First-principles data

Calculations on an O atom (bonded to 1 In, 1 Ga and 1 Zn; to 2 In, 1 Ga and 1 Zn without the defect; 1.71 Å from the defect) at interstitial H (charge -1; as a hydroxyl; nearest metals Zn at 2.4 Å, Zn at 2.5 Å, Zn at 2.6 Å, In at 2.6 Å and Ga at 2.8 Å) in amorphous InGaZnO4 (a-InGaZnO4) with LAK on r²SCAN geometries (remark: such values missed their lab check; a learned potential made the glass; it may ionize in a larger cell; metals trap two of the electrons, and in HSE06 such forms are almost never as stable as charge +1) yield a ¹⁷O NMR quadrupolar coupling parameter C_Q of 3.71 MHz.